| Compound | Functional | Remark | Result |
|---|---|---|---|
| SiO2(001) (I-42d)/BAs(110) (F-43m) heterostructure | r2SCAN+rVV10 with HSE06 band edges | - | valence offset (film less substrate) -4.44 eV; conduction offset (film less substrate) 1.63 eV |
| Pnma Ni2Si(001) on R-3c AlF3(01-12) | r2SCAN+rVV10 with HSE06 band edges | this method failed a lab check: a barrier's change between two metals on one substrate | electron barrier 2.96 eV; hole barrier 7.79 eV |
| CaO(100) (Fm-3m)/ZnSe(110) (F-43m) | r2SCAN+rVV10 | - | work of separation 0.432 J/m²; shortest distance across 1.96 Å; interface dipole -1.54 eV |
| TaP(101) (I4_1md)/Pb2ZrTiO6(100) (I4mm) [perovskite (110)] | r2SCAN+rVV10 | - | shortest distance across 1.63 Å; interface dipole 1.45 eV |